{"formula": "α-cristobalite SiO2(101) with 4.9 single silanols per nm²", "case": "reaction O-H* + SiH2I2 → O-SiH2I* + HI (first ligand exchange), 1.63 nm² cell", "xc": "r2SCAN+rVV10", "zero-point energy correction to the activation energy from the adsorbed state [eV]": 0.02, "ZPE contribution to the saddle-point energy relative to the separated reactants [eV]": 0.04, "zero-point correction to E_ads before reaction [eV]": 0.01, "ZPE correction to the reaction energy, separated reactants → separated products [eV]": -0.11}
{"formula": "Si(100) 2×1 with both atoms of every dimer bearing one F", "case": "etch step (*Si)2(*SiF)Si• + IF5(g) → (*Si)2(*SiF)SiF + IF4(g) (the dangling bond taking F from IF5), 1.18 nm² cell", "xc": "r2SCAN+rVV10", "zero-point correction to the activation barrier from the adsorbed state [eV]": -0.04, "change in zero-point energy from the separated reactants to the transition state [eV]": -0.02, "ΔZPE of adsorption before reaction [eV]": 0.02, "ZPE correction to the reaction energy (separated reactants → separated products) [eV]": -0.03}
{"formula": "Cl-covered Si0.5Ge0.5(100) surface (2×1, 1 Cl on each dimer atom)", "case": "etch step (*Ge)(*Si)(*SiCl)GeCl + HCl(g) → (*Ge)(*Si)GeCl2 + *SiHCl (HCl breaking the Ge-Si dimer bond), at the Ge that starts bonded to Cl at 2.16, Si at 2.41, Si at 2.47 and Ge at 2.44 Å, whose 2.47 Å bond breaks, 1.22 nm² cell", "xc": "r2SCAN+rVV10", "remark": "one random arrangement of the alloy", "ZPE correction to the activation energy from the adsorbed state [eV]": -0.09, "vibrational zero-point correction to the saddle-point energy relative to the infinitely separated reactants [eV]": -0.06, "ΔZPE for reactant adsorption [eV]": 0.03, "ZPE(product) − ZPE(separated reactants) [eV]": 0.07}
{"formula": "α-phase Al2O3(0001) surface after hydroxylation, with an areal density of bridging OH of 15.3 nm⁻²", "case": "reaction O-H* + SiH4 → O-SiH3* + H2 (first ligand exchange), 1.37 nm² cell", "xc": "r2SCAN+rVV10", "zero-point energy correction to the activation energy from the adsorbed state [eV]": -0.11, "ZPE contribution to the saddle-point energy relative to the separated reactants [eV]": -0.06, "zero-point correction to E_ads before reaction [eV]": 0.05, "ZPE correction to the reaction energy, separated reactants → separated products [eV]": -0.18}
{"formula": "H-terminated Si(001)-(2×1) apart from the reaction site, with one C atom in the nearest equivalent top-layer site not bonded to the reaction site", "case": "reaction Cl* + H* → HCl(g) (recombinative desorption) at the two atoms of one dimer (Si-Cl and Si-H), 2.36 nm² cell", "xc": "r2SCAN+rVV10", "remark": "the saddle may be that of another motion", "zero-point energy difference between transition state and initial state [eV]": -0.06}
{"formula": "unpassivated, adsorbate-free Ge(001) surface, 2×1", "case": "reaction SiH2Cl2(g) → SiHCl2* + H* (dissociative adsorption) at neighbouring atoms of two dimers in one row (bare Ge and bare Ge), 2.56 nm² cell", "xc": "r2SCAN+rVV10", "zero-point energy correction to the activation energy from the adsorbed state [eV]": -0.06, "ZPE contribution to the saddle-point energy relative to the separated reactants [eV]": -0.05, "zero-point correction to E_ads before reaction [eV]": 0.01, "ZPE contribution to the overall reaction energy, from the separated reactants to the product [eV]": 0.00}